Computed values

orthorhombic GaFeGe (Fddd, #70); r²SCAN (remark: the crystal is unstable); energy given off on taking up solid S: 1.944 eV per S atom
tetragonal Co2HfSi2 (I4/mmm, #139); r²SCAN; energy given off on taking up solid S: 1.94 eV per S atom; mass that the first step takes up as S: 18.2 %
rhombohedral CoFe6Ge (R-3m, #166); r²SCAN (remark: the crystal is unstable); energy given off on taking up solid S: 1.16 eV per S atom
tetragonal Co4Fe3Si (I4/mmm, #139); r²SCAN; energy given off on taking up solid S: 0.87 eV per S atom; mass that the first step takes up as S: 29.7 %
tetragonal SnAuCu (I4/mmm, #139); r²SCAN (remark: the crystal is unstable); energy given off on taking up solid S: 1.10 eV per S atom